transition-state theory on optB88-vdW//r2SCAN+rVV10 (no better than guessing on published processes) predicts that the initial uptake of B2H6 with no inhibitor on Si(100)-(2×1):Cl with one Cl per dimer atom versus amorphous SiO₂ with 4.1 OH nm⁻² (precursor at 10 Pa) (remark: r2SCAN+rVV10 missed its lab check on sticking probabilities; first steps on ideal surfaces, not a film's selectivity; one patch of a glass that a learned potential made; the limits are for a further step that takes 1 s or no time; the slab has a lower form; this approach missed its lab check on selectivity) has a lower limit of log10 of the uptake rate on Cl-terminated Si over that on SiO2 (400 °C) of -14.6, a lower limit of log10 of the uptake rate on Cl-terminated Si over that on SiO2 (500 °C) of -14.4, a lower limit of log10 of the uptake rate on Cl-terminated Si over that on SiO2 (600 °C) of -14.3, a upper limit of log10 of the uptake rate on Cl-terminated Si over that on SiO2 (400 °C) of -7.8, a upper limit of log10 of the uptake rate on Cl-terminated Si over that on SiO2 (500 °C) of -6.8 and a upper limit of log10 of the uptake rate on Cl-terminated Si over that on SiO2 (600 °C) of -5.9.